Computed values

F1 I1 Ra1 (P4/nmm, tetragonal) / r2SCAN+rVV10 / mean atomic volume 31 Å³ per atom
TaVGe (P-62m) / r²SCAN / DOS at E_F with SOC 0.21 per eV per atom
Ni5 Pd1 Pt6 (Cmmm, orthorhombic) / r²SCAN / total magnetic moment per atom 0.6 Bohr magnetons per atom
As1 S1 Sn2 (R-3m, rhombohedral) / r²SCAN / formation enthalpy -0.2 eV/atom
Ba2ErSbO6 (Fm-3m), 121Sb Mössbauer spectrum / r²SCAN / antimony isomer shift referenced to InSb 8.43 mm/s / Sb Mössbauer quadrupole coupling constant e²qQ 0.00 mm/s
TiVB2 (Amm2) / r²SCAN / C11 559 GPa / C12 126 GPa / C13 99.8 GPa / C22 463 GPa / C23 122 GPa / C33 506 GPa
YAsSe4 (P-1) / r2SCAN+rVV10 / C45 0.0 GPa / C46 -2.4 GPa / C56 3.2 GPa
Ag1 Ni1 Pd4 (P4/mmm, tetragonal) / r²SCAN / average interband dielectric loss factor ε″ over the 800–2500 nm band 45